BaCuH₃ (space group Cmc2₁) was studied in r2SCAN, where its mean Bader atomic volume of barium equals 27.2 Å^3, its mean Bader atomic volume of copper equals 16.1 Å^3 and its mean Bader atomic volume of hydrogen equals 9.2 Å^3.
Sb₁₆Se₂₁S₃ (space group P1̄) was studied in r2SCAN+rVV10 shifted to the HSE06 gap, where its refractive index n for 589 nm light polarised normal to (001) equals 4.25, its refractive index at 589 nm in a direction 34° from the b axis equals 5.31 and its refractive index for 589 nm light polarised at an angle of 55° to the a-axis equals 5.76.
Pr₂Re₃B₆ (space group C2/c) was studied in r2SCAN, where its absorption cross section per unit volume of a small sphere in water from 400 to 700 nm equals 11 μm²/μm³ and its absorption cross section per unit volume of a small sphere in water from 700 to 1350 nm equals 4.5 μm²/μm³.
CaLa₂Pd₄Ga₃ (space group P4̄m2) was studied in r2SCAN, where its interband part of Im ε(ω) at a photon energy of 0.5 eV equals 94, its interband part of Im ε(ω) at a photon energy of 0.75 eV equals 48, its interband part of Im ε(ω) at a photon energy of 1 eV equals 35, its interband part of Im ε(ω) at a photon energy of 1.25 eV equals 22, its interband part of Im ε(ω) at a photon energy of 1.5 eV equals 16 and its interband part of Im ε(ω) at a photon energy of 2 eV equals 11.
Within r2SCAN+rVV10, Ba₈AgO₂ (space group C2/c) is found to have a shear modulus G of 4.4 GPa, an elastic modulus of 11.6 GPa, a Poisson ratio of 0.31, a volumetric mass density of 3.67 g/cc, a bulk modulus B of 9.8 GPa and a universal elastic anisotropy (AU) of 0.38.
Within r2SCAN, TlAm2F8 (space group C2/m) is found to have a magnitude of the spin contribution to the americium magnetic moment in the presence of SOC of 4.83 Bohr magnetons.
Na₂Ga₂SiS₆ (space group Fdd2) was studied in HSE06, where its calculated minimum vertical gap between the valence and conduction bands equals 4.02 eV and its calculated band-gap energy (incl. SOC) equals 4.02 eV. Experiment gives it a band gap of 3.93 eV (orthorhombic).
Na2CuBe2O4 (space group C2/m) was studied in r2SCAN, where its hole mass along the a-axis equals 9.7 m_0 and its hole mass along the b-axis equals 10 m_0.